r2SCAN meta-GGA run on orthorhombic strontium calcium tin nitride Sr₃Ca₄Sn₃N₂ [#65] finished: shear modulus = 35.2 GPa, Young's modulus = 83.9 GPa, Poisson ratio = 0.19, density = 4.25 g/cm³, hydrostatic bulk modulus = 44.6 GPa, universal anisotropy index = 0.27
r2SCAN meta-GGA run on orthorhombic V-Pt-Ga compound V₆PtGa [#38] finished: electrons per atom (filled shells, V 3d) = 3.9, band centre from the Fermi level (filled shells, V 3d) = -1.63 eV, electrons per atom (filled shells, Pt 5d) = 8.8, band centre from the Fermi level (filled shells, Pt 5d) = -4.73 eV, electrons per atom (filled shells, Ga 4s) = 1.2, band centre from the Fermi level (filled shells, Ga 4s) = -7.36 eV